{"compound": "cubic NbPtCu₄", "space_group": "F4̄3m", "method": "r2SCAN", "reflectivity for light of wavelength 450 nm [%]": 50, "reflectivity for light of wavelength 550 nm [%]": 57, "reflectivity for light of wavelength 633 nm [%]": 53, "reflectivity for light of wavelength 650 nm [%]": 53}
{"compound": "monoclinic Sr₆CuAg₂", "space_group": "C2/m", "method": "r2SCAN", "bulk resistivity times mean free path along the axis where the product is largest [×10⁻¹⁶ Ω m²]": 31.1}
{"compound": "trigonal Cs₃LaBi₂O₆", "space_group": "P3̄m1", "method": "r2SCAN+rVV10 shifted to the HSE06 gap", "direct absorption onset at α = 1 μm⁻¹ [eV]": 4.07, "calculated absorption onset relative to the band gap [eV]": 0.05, "direct absorption onset at α = 10 μm⁻¹ [eV]": 4.15, "589 nm absorption coefficient due to k-conserving transitions [per μm]": 0.00, "ideal solar conversion efficiency of a 0.5 micron thick PV cell without phonon-assisted absorption [%]": 0.0}
{"compound": "rhombohedral Y₄CuZn₂Ga", "space_group": "R3̄m", "method": "r2SCAN", "partial DOS of Y 4d states at EF per eV and Y atom": 1.10, "partial DOS of Cu 3d states at EF per eV and Cu atom": 0.17, "partial DOS of Zn 3d states at EF per eV and Zn atom": 0.017, "partial DOS of Ga 4s states at EF per eV and Ga atom": 0.026, "partial DOS of Ga 4p states at EF per eV and Ga atom": 0.40}